Calculated properties

CaTeO4 (Pbcn) | r²SCAN | density: 4.65 g/cm³ | energy above competing phases: -50 meV/atom | cohesive energy: 4.59 eV/atom
Hf2NbIn (P4/mmm) | r²SCAN | density: 11.22 g/cm³ | energy above competing phases: -5 meV/atom | cohesive energy: 5.57 eV/atom | states at Fermi level: 0.83 per eV per atom